| Formula | System | Theory | Remark | Result |
|---|---|---|---|---|
| amorphous mixed oxide of indium, gallium and zinc in the atomic proportions 4:1:1 | O atom (bonded to 2 In, 1 Ga and 1 Zn; 3.11 Å from the defect) at interstitial H (charge -1; as H on metal; nearest metals Zn at 1.6 Å, In at 2.4 Å, Ga at 2.9 Å, In at 3.0 Å and In at 3.0 Å) | LAK on r2SCAN geometries | such values missed their lab check; a learned potential made the glass; usually not the lowest form at this charge | nuclear quadrupole coupling constant C_Q of ¹⁷O 2.39 MHz |
| amorphous Ga-Zn oxide (Ga:Zn = 2:1) | O atom (bonded to 2 Ga and 1 Zn; 3.52 Å from the defect) at an O vacancy holding one H (charge -1; as H on metal; the missing O was bonded to 2 Ga and 1 Zn; nearest metals Ga at 1.6 Å, Zn at 1.8 Å, Ga at 3.1 Å, Zn at 3.4 Å and Ga at 3.5 Å) | HSE06 on r2SCAN geometries | such values missed their lab check; a learned potential made the glass; metals trap two of the electrons | nuclear quadrupole coupling constant C_Q of ¹⁷O 5.93 MHz |
| a-InGaO (In:Ga = 3:1) | O atom (bonded to 4 In; 3.19 Å from the defect) at an O vacancy holding one H (charge +1; as H on metal; the missing O was bonded to 3 In; nearest metals In at 2.2 Å, In at 2.5 Å, In at 2.6 Å, In at 2.8 Å and Ga at 3.0 Å) | DFT-r2SCAN | such values missed their lab check; a learned potential made the glass | nuclear quadrupole coupling constant C_Q of ¹⁷O 2.89 MHz; asymmetry parameter of the nuclear quadrupole interaction 0.38 |
| a-InGaO (In:Ga = 1:2) | O atom (bonded to 1 In and 2 Ga at 1.85 to 2.27 Å), defect-free, quenched sample 6 | r2SCAN with semicore states | such values missed their lab check; a learned potential made the glass | nuclear quadrupole coupling constant C_Q of ¹⁷O 5.15 MHz |
| amorphous mixed oxide of indium, gallium and zinc in the atomic proportions 10:1:1 | O atom (bonded to 3 In and 1 Zn at 1.89 to 2.25 Å), defect-free, quenched sample 6 | r2SCAN with semicore states | such values missed their lab check; a learned potential made the glass | nuclear quadrupole coupling constant C_Q of ¹⁷O -1.32 MHz |
| a-InZnO (In:Zn = 5:1) | O atom (neighbours In at 2.11 Å (which has 5 O), In at 2.16 Å (5 O), In at 2.18 Å (6 O), In at 2.49 Å (6 O); 3.35 Å from the defect) at an O vacancy with one H 2.8 Å away (charge -1; as H on metal; the missing O was bonded to 2 In and 1 Zn; the metals nearest to the vacant site are In at 1.8 Å, Zn at 1.9 Å, In at 2.5 Å, Zn at 2.7 Å and In at 3.6 Å) | LAK on r2SCAN geometries | such values missed their lab check; a learned potential made the glass; it may ionize in a larger cell; metals trap two of the electrons, and in HSE06 such forms are almost never as stable as charge +1 | nuclear quadrupole coupling constant C_Q of ¹⁷O -1.87 MHz; asymmetry parameter of the nuclear quadrupole interaction 0.64 |
| a-InGaO (In:Ga = 1:1) | O atom (bonded to 3 In and 1 Ga; 3.95 Å from the defect) at an O vacancy (charge +2; the missing O was bonded to 3 In; nearest metals In at 2.7 Å, In at 2.7 Å, Ga at 2.8 Å, In at 2.9 Å and In at 3.2 Å) | HSE06 on r2SCAN geometries | such values missed their lab check; a learned potential made the glass; the sign means little, as η is near 1 | nuclear quadrupole coupling constant C_Q of ¹⁷O 1.76 MHz |
| a-InGaO (In:Ga = 1:5) | O atom (bonded to 2 In and 2 Ga; 3.89 Å from the defect) at interstitial H (charge +1; as a hydroxyl; nearest metals Ga at 2.3 Å, Ga at 2.5 Å, In at 2.8 Å, Ga at 2.8 Å and In at 3.3 Å) | HSE06 on r2SCAN geometries | such values missed their lab check; a learned potential made the glass; includes a lasting rearrangement of the glass; the sign means little, as η is near 1 | nuclear quadrupole coupling constant C_Q of ¹⁷O -2.76 MHz |
| amorphous mixed oxide of indium, gallium and zinc in the atomic proportions 1:4:1 | O atom (bonded to 3 Ga at 1.82 to 1.99 Å), defect-free, quenched sample 7 | r2SCAN with semicore states | such values missed their lab check; a learned potential made the glass | nuclear quadrupole coupling constant C_Q of ¹⁷O 3.95 MHz |
| a-InZnO (In:Zn = 1:1) | O atom (bonded to 3 In and 1 Zn; 2.88 Å from the defect) at interstitial H (charge +1; as a hydroxyl; nearest metals In at 2.6 Å, Zn at 2.6 Å, In at 2.6 Å, In at 2.7 Å and In at 3.2 Å) | DFT-r2SCAN | such values missed their lab check; a learned potential made the glass | nuclear quadrupole coupling constant C_Q of ¹⁷O -2.75 MHz; asymmetry parameter of the nuclear quadrupole interaction 0.11 |
| a-InGaO (In:Ga = 2:1) | O atom (bonded to 1 In and 2 Ga at 1.84 to 2.17 Å), defect-free, quenched sample 7 | LAK on r2SCAN geometries | such values missed their lab check; a learned potential made the glass | nuclear quadrupole coupling constant C_Q of ¹⁷O 4.26 MHz |
| a-InZnO (In:Zn = 2:1) | O atom (bonded to 3 In and 1 Zn at 2.10 to 2.28 Å), defect-free, quenched sample 5 | r2SCAN with semicore states | such values missed their lab check; a learned potential made the glass; the sign means little, as η is near 1 | nuclear quadrupole coupling constant C_Q of ¹⁷O -2.03 MHz |
| amorphous mixed oxide of indium, gallium and zinc in the atomic proportions 1:1:2 | O atom (bonded to 2 In and 2 Zn; 3.03 Å from the defect) at an O vacancy (charge +2; the missing O was bonded to 2 In and 2 Zn; nearest metals Zn at 1.8 Å, In at 2.3 Å, In at 2.3 Å, Zn at 2.8 Å and Ga at 3.3 Å) | LAK on r2SCAN geometries | such values missed their lab check; a learned potential made the glass | nuclear quadrupole coupling constant C_Q of ¹⁷O -2.63 MHz |
| amorphous mixed oxide of indium, gallium and zinc in the atomic proportions 5:1:6 | O atom (bonded to 1 In, 1 Ga and 2 Zn; to 1 In and 3 Zn without the defect; 3.43 Å from the defect) at an O vacancy (charge 0; the missing O was bonded to 4 Zn; nearest metals Zn at 1.6 Å, Zn at 1.6 Å, Zn at 1.7 Å, Zn at 2.1 Å and Ga at 3.5 Å) | LAK on r2SCAN geometries | such values missed their lab check; a learned potential made the glass | nuclear quadrupole coupling constant C_Q of ¹⁷O 2.34 MHz |
| amorphous mixed oxide of indium, gallium and zinc in the atomic proportions 2:3:1 | O atom (bonded to 1 In and 2 Ga at 1.86 to 2.25 Å), defect-free, quenched sample 7 | LAK on r2SCAN geometries | such values missed their lab check; a learned potential made the glass; the sign means little, as η is near 1 | nuclear quadrupole coupling constant C_Q of ¹⁷O -4.10 MHz |
| amorphous mixed oxide of indium, gallium and zinc in the atomic proportions 1:1:4 | O atom (bonded to 1 Ga and 3 Zn; 3.04 Å from the defect) at interstitial H (charge +1; as a hydroxyl; nearest metals Zn at 2.3 Å, Ga at 2.6 Å, Ga at 2.7 Å, In at 2.9 Å and Zn at 2.9 Å) | LAK on r2SCAN geometries | such values missed their lab check; a learned potential made the glass | nuclear quadrupole coupling constant C_Q of ¹⁷O 3.83 MHz |